Simulation summary

## clean NiSi(010) (Pnma setting, b the shortest axis), Cl atom (bonded to Hf, and to Ni of the surface; one of 2 alike) of intact adsorbed HfCl4, surface concentration Γ = 0.89 nm⁻²
PBEsol ΔSCF on r2SCAN+rVV10 geometries results
remark: its lab check passed, but had no case like this; the thin slab distorts; the surface is metastable, as it has a lower form
Cl 2p3/2 binding energy (referenced to the Fermi level, calibrated to one measured line): 198.99 eV

## amorphous SiO2 with a surface OH density of 4.1 nm⁻², Cl atom (in a molecule with no bond to the surface; bonded to Hf) of intact adsorbed HfCp2Cl2, surface concentration Γ = 0.69 nm⁻²
r2SCAN ΔSCF on r2SCAN+rVV10 geometries results
remark: its lab check passed, but had no case like this; one small patch, and a learned potential made the glass; the surface is metastable, as it has a lower form
EB(Cl 2p3/2) (adsorbate-free surface E_vac = 0, calibrated to one experimental line): 204.06 eV

## bare RuAl(110), Cl atom (bonded to Al and 2 Ru of the surface) of reacted HCl (split into Cl (on Al and Ru) and H (on Ru)), coverage 1.00 per nm²
RPBE ΔSCF on r2SCAN+rVV10 geometries results
remark: its lab check passed, but had no case like this; other products may be lower
Cl 2p3/2 binding energy (referenced to the Fermi level, calibrated to one measured line): 198.84 eV

## bare monoclinic ZrO2(-111), Cl atom (bonded to Zr of the surface) of reacted Si2Cl6 (split into Cl4Si2 (on O and Zr) and 2 × Cl (on Zr)), coverage 0.75 per nm²
PBEsol ΔSCF on r2SCAN+rVV10 geometries results
remark: its lab check passed, but had no case like this; other products may be lower
EB(Cl 2p3/2) (adsorbate-free surface E_vac = 0, calibrated to one experimental line): 203.07 eV

## clean Mo(110), Cl atom (bonded to 3 Mo of the surface) of reacted AlMe2Cl (split into C2H6Al (on Mo) and Cl (on Mo)), surface concentration Γ = 0.89 nm⁻²
RPBE ΔSCF on r2SCAN+rVV10 geometries results
remark: its lab check passed, but had no case like this; other products may be lower
Cl 2p3/2 binding energy (referenced to the Fermi level, calibrated to one measured line): 199.46 eV

## Ru(0001), with a full layer of H in fcc hollows, Cl atom (bonded to Ru of the surface) of reacted Cl2 (split into 2 × Cl (on Ru)), coverage 0.99 per nm²
PBEsol ΔSCF on r2SCAN+rVV10 geometries results
remark: other products may be lower
Cl 2p3/2 binding energy (referenced to the Fermi level, calibrated to one measured line): 196.67 eV

## aminated monoclinic HfO2(001), with 3.8 bridging NH2 and 3.8 bridging OH per nm², Cl atom (in ClMoO2; bonded to Mo; accepting an H bond from N) of the adsorbed product of the step N-H* + MoO2Cl2 → N-MoO2Cl* + HCl, coverage 0.95 per nm²
HSE06 ΔSCF on r2SCAN+rVV10 geometries results
remark: its lab check passed, but had no case like this; the surface is metastable, as it has a lower form; the product may have lower forms
EB(Cl 2p3/2) (adsorbate-free surface E_vac = 0, calibrated to one experimental line): 202.99 eV

## bare GaAs(110), Cl atom (in ClH2Si; bonded to Si) of reacted SiH2Cl2 (split into ClH2Si (on As) and Cl (on Ga)), coverage 0.74 per nm²
HSE06 ΔSCF on r2SCAN+rVV10 geometries results
remark: its lab check passed, but had no case like this; other products may be lower
EB(Cl 2p3/2) (adsorbate-free surface E_vac = 0, calibrated to one experimental line): 204.82 eV

## clean Ir(111), Cl atom (in Cl3Si; bonded to Si, and to Ir of the surface) of reacted Si2Cl6 (split into Cl2Si (on Ir), Cl3Si (on Ir) and Cl (on Ir)), surface concentration Γ = 0.98 nm⁻²
r2SCAN ΔSCF on r2SCAN+rVV10 geometries results
remark: its lab check passed, but had no case like this; other products may be lower
Cl 2p3/2 binding energy (referenced to the Fermi level, calibrated to one measured line): 198.82 eV

## bare CoSi2(111), ending in a Si-Co-Si trilayer, Cl atom (bonded to In, and to Si of the surface; one of 2 alike) of intact adsorbed InCl3, coverage 0.91 per nm²
RPBE ΔSCF on r2SCAN+rVV10 geometries results
remark: its lab check passed, but had no case like this; at best metastable, as a reacted form is lower
Cl 2p3/2 binding energy (referenced to the Fermi level, calibrated to one measured line): 198.62 eV

## (111)-oriented TiN with O on every N site of the next growth layer and H attached to one of every three such O atoms, Cl atom (bonded to Hf; accepting an H bond from O; one of 4 alike) of intact adsorbed HfCl4, surface concentration Γ = 1.08 nm⁻²
r2SCAN ΔSCF on r2SCAN+rVV10 geometries results
remark: its lab check passed, but had no case like this; an idealized termination
Cl 2p3/2 binding energy (referenced to the Fermi level, calibrated to one measured line): 198.70 eV

## GaN(0001), with three Cl for every four top Ga atoms, surface Cl atom (bonded to 2 Ga; 0.3 Å below the surface's top heavy atom; one of 3 alike)
r2SCAN ΔSCF on r2SCAN+rVV10 geometries results
remark: its lab check passed, but had no case like this; the slab has an unscreened polarization field
chlorine 2p3/2 ionisation energy referred to the vacuum level and calibrated against one measured line: 204.92 eV